First-principles data

At the harmonic transition-state theory on optB88-vdW//rev-vdW-DF2 level, the reaction Ru(Me-amd)2(CO)2* → Ru(Me-amd)2(CO)* + CO* on Ru(0001) precovered with 5.0 CH3 per nm² (1.59 nm² cell, Me-amd: N,N'-dimethylacetamidinate) (remark: the same calculation in rev-vdW-DF2 missed its lab check on clean surfaces' barriers; may be too fast, as any rise to the separated fragments isn't counted) shows a lg(k_fwd/s⁻¹) at 200 °C of 7.9, a lg(k_fwd/s⁻¹) at 300 °C of 8.9 and a lg(k_fwd/s⁻¹) at 400 °C of 9.7. At the harmonic transition-state theory on RPBE//rev-vdW-DF2 level, the splitting of surface-bound Ta(CH3OH)(CH3O)(NH2) into surface-bound Ta(CH3O)(NH2) and CH3OH on the nitrogen-terminated (10-11) face of the epsilon phase of TaN shows a lg(k_fwd/s⁻¹) at 200 °C of 11.4, a lg(k_fwd/s⁻¹) at 300 °C of 11.9, a lg(k_fwd/s⁻¹) at 400 °C of 12.3 and a log10 of the reverse reaction rate per site in s⁻¹ at unit coverages and 300 °C of 6.9. At the harmonic transition-state theory on r²SCAN+rVV10//rev-vdW-DF2 level, the surface reaction HCOOH(ads) → HCOO(ads) + H(ads) on Ir(111) precovered with 1.2 ethylcyclopentadienyl groups per nm² (A = 1.61 nm²) (remark: the same calculation in rev-vdW-DF2 missed its lab check on clean surfaces' barriers) shows a lg(k_fwd/s⁻¹) at 200 °C of 12.1, a lg(k_fwd/s⁻¹) at 300 °C of 12.2, a lg(k_fwd/s⁻¹) at 400 °C of 12.3 and a log10 of the reverse reaction rate per site in s⁻¹ at unit coverages and 300 °C of 5.2. At the harmonic transition-state theory on rev-vdW-DF2 level, the step Ti(CH3)Cl3* + SiH3* → Ti(CH3)Cl2* + SiH3Cl* on the Si/Ti-terminated (131) facet of C54-TiSi2 (axes a < b < c) (remark: this method missed its lab check on barriers; the barrier may be too low, as DFT didn't follow the whole path) shows a log10 k_fwd (s⁻¹ per site, unit coverages) at 200 °C of -3.2, a log10 k_fwd (s⁻¹ per site, unit coverages) at 300 °C of -0.3, a log10 k_fwd (s⁻¹ per site, unit coverages) at 400 °C of 1.8 and a log10 of the reverse reaction rate per site in s⁻¹ at unit coverages and 300 °C of 0.3. At the harmonic transition-state theory on r²SCAN+rVV10//rev-vdW-DF2 level, the reaction Ni(iPr-amd)2* → Ni(CH3CH(CH3)NC(CH2)NCH(CH3)CH3)(iPr-amd)* + H* on Ni/Si-terminated NiSi(111) precovered with 7.8 Ni per nm² (1.54 nm² cell, iPr-amd: N,N'-diisopropylacetamidinate) (remark: the same calculation in rev-vdW-DF2 missed its lab check on clean surfaces' barriers; the surface itself rearranges; close to its periodic image, so may depend on the cell's size; may be too fast, as any rise to the separated fragments isn't counted) shows a lg(k_fwd/s⁻¹) at 200 °C of 6.8, a lg(k_fwd/s⁻¹) at 300 °C of 7.8, a lg(k_fwd/s⁻¹) at 400 °C of 8.6 and a log10 of the reaction probability per gas-surface collision at 300 °C of 0.0. At the harmonic transition-state theory on RPBE//rev-vdW-DF2 level, Mo(NH3)Br3* rearrangement to Mo(HBr)(NH2)Br2* over Mo/N-terminated β-Mo2N(001) (remark: the barrier may be too low, as DFT didn't follow the whole path; the barrier may be far too high, as the path may not begin at the reactant's lowest pose) shows a lg(k_fwd/s⁻¹) at 200 °C of -7.5, a lg(k_fwd/s⁻¹) at 300 °C of -3.9, a lg(k_fwd/s⁻¹) at 400 °C of -1.3 and a log10 of the reverse rate constant in s⁻¹ at 300 °C of 6.7. At the harmonic transition-state theory on rev-vdW-DF2 level, the CH3* → CH2* + H* elementary reaction on Si-terminated PtSi ((011) facet, axes b < a < c) with an Si precoverage of 15.8 per nm² (A = 1.58 nm²) (remark: this method missed its lab check on clean surfaces' barriers; the surface itself rearranges; the layer rearranges into a lower form than its reference; the barrier may be too high, as the path starts above the reactants' lowest state; the search may have missed a lower arrangement of the layer) shows a lg(k_fwd/s⁻¹) at 200 °C of -9.9, a lg(k_fwd/s⁻¹) at 300 °C of -6.0 and a lg(k_fwd/s⁻¹) at 400 °C of -3.2. According to harmonic transition-state theory on rev-vdW-DF2, the reaction Al(dmap)Cl2* → Al(dmap)Cl* + Cl* on Al/Cu-terminated θ-CuAl2(101) (dmap: 1-dimethylamino-2-propoxide) (remark: this method missed its lab check on barriers) has a lg(k_fwd/s⁻¹) at 200 °C of 8.8, a lg(k_fwd/s⁻¹) at 300 °C of 9.4, a lg(k_fwd/s⁻¹) at 400 °C of 9.9, a log10 of the reverse reaction rate per site in s⁻¹ at unit coverages and 300 °C of 8.5 and a log10 of the reaction probability per gas-surface collision at 300 °C of 0.0. At the harmonic transition-state theory on RPBE//rev-vdW-DF2 level, the loss of one F atom from adsorbed HfHNF to the Hf/N-terminated HfN(100) surface, leaving HfHN* and F* shows a lg(k_fwd/s⁻¹) at 200 °C of 0.6, a lg(k_fwd/s⁻¹) at 300 °C of 2.7, a lg(k_fwd/s⁻¹) at 400 °C of 4.3 and a log10 of the reverse reaction rate per site in s⁻¹ at unit coverages and 300 °C of 4.9. At the harmonic transition-state theory on optB88-vdW//rev-vdW-DF2 level, the loss of one H atom from adsorbed CoH(PF3)2 to the Co/Si-terminated CoSi2(110) surface, leaving Co(PF3)2* and H* (remark: the same calculation in rev-vdW-DF2 missed its lab check on barriers) shows a lg(k_fwd/s⁻¹) at 200 °C of 9.9, a lg(k_fwd/s⁻¹) at 300 °C of 10.5, a lg(k_fwd/s⁻¹) at 400 °C of 11.0 and a log10 of the reverse reaction rate per site in s⁻¹ at unit coverages and 300 °C of 11.0. According to harmonic transition-state theory on r²SCAN+rVV10//rev-vdW-DF2, the reaction CH3OH* + I* → CH3O* + HI* on Mo(111) (remark: the same calculation in rev-vdW-DF2 missed its lab check on barriers) has a log10 k_fwd (s⁻¹ per site, unit coverages) at 200 °C of -1.3, a log10 k_fwd (s⁻¹ per site, unit coverages) at 300 °C of 1.2, a log10 k_fwd (s⁻¹ per site, unit coverages) at 400 °C of 3.0 and a log10 of the reverse reaction rate per site in s⁻¹ at unit coverages and 300 °C of 12.5. At the harmonic transition-state theory on r²SCAN+rVV10//rev-vdW-DF2 level, SiF4* → SiF3* + F* on Si-terminated Mo3Si(110) with 14.8 Si/nm² preadsorbed (A = 1.35 nm²) (remark: the same calculation in rev-vdW-DF2 missed its lab check on clean surfaces' barriers; the layer has a lower arrangement that the search missed) shows a lg(k_fwd/s⁻¹) at 200 °C of -1.7, a lg(k_fwd/s⁻¹) at 300 °C of 0.6, a lg(k_fwd/s⁻¹) at 400 °C of 2.3 and a log10 of the reaction probability per gas-surface collision at 300 °C of -11.9.